First-principles data

| formula | case | functional | remark | result |
|---|---|---|---|---|
| the reaction SiH3F* → SiH3* + F* on Mo(111) | - | harmonic transition-state theory on rev-vdW-DF2 | this method missed its lab check on barriers; it probably has a faster way to split; DFT didn't follow the whole path | log10 of the forward rate constant in s⁻¹ at 200 °C 11.9; log10 of the forward rate constant in s⁻¹ at 300 °C 12.2; log10 of the forward rate constant in s⁻¹ at 400 °C 12.3; log₁₀(k_−1/s⁻¹), reverse step, per site with θ = 1 for each reacting adsorbate, T = 300 °C -0.6; log10 γ at 300 °C, γ = reaction probability per gas-surface collision 0.0 |
| surface reaction RuF₅(ads) + SiI₃(ads) → RuF₄(ads) + SiFI₃(ads) on the Ru/Si-terminated (110) surface of CsCl-type RuSi | - | harmonic transition-state theory on rev-vdW-DF2 | this method missed its lab check on barriers; only an estimate, as no saddle converged; further bonds break past the saddle | base-10 logarithm of the per-site forward rate constant in s⁻¹ at 200 °C and unit coverages 4.7; base-10 logarithm of the per-site forward rate constant in s⁻¹ at 300 °C and unit coverages 5.7; base-10 logarithm of the per-site forward rate constant in s⁻¹ at 400 °C and unit coverages 6.3; log₁₀(k_−1/s⁻¹), reverse step, per site with θ = 1 for each reacting adsorbate, T = 300 °C 10.0 |
| the reaction Ir(acac)(CO)2* → Ir(CH3C(O)CC(CH3)O)(CO)2* + H* on Ir(111) precovered with 5.0 O per nm² | 1.61 nm² cell, acac: acetylacetonate | harmonic transition-state theory on r2SCAN+rVV10//rev-vdW-DF2 | the same calculation in rev-vdW-DF2 missed its lab check on clean surfaces' barriers | log10 of the forward rate constant in s⁻¹ at 200 °C 0.5; log10 of the forward rate constant in s⁻¹ at 300 °C 2.5; log10 of the forward rate constant in s⁻¹ at 400 °C 4.0; log₁₀(k_−1/s⁻¹), reverse step, per site with θ = 1 for each reacting adsorbate, T = 300 °C -0.6; log10 γ (reaction probability per gas-phase collision with the surface, no blocking by the layer, 300 °C) 0.0 |
| H loss from CH₃C* to give CH₂C* and H* on the Si-terminated (210) facet of HfSi (axis convention b < c < a) | - | harmonic transition-state theory on r2SCAN+rVV10//rev-vdW-DF2 | the same calculation in rev-vdW-DF2 missed its lab check on barriers | log10 of the forward rate constant in s⁻¹ at 200 °C 7.3; log10 of the forward rate constant in s⁻¹ at 300 °C 8.3; log10 of the forward rate constant in s⁻¹ at 400 °C 8.9; log₁₀(k_−1/s⁻¹), reverse step, per site with θ = 1 for each reacting adsorbate, T = 300 °C 9.7 |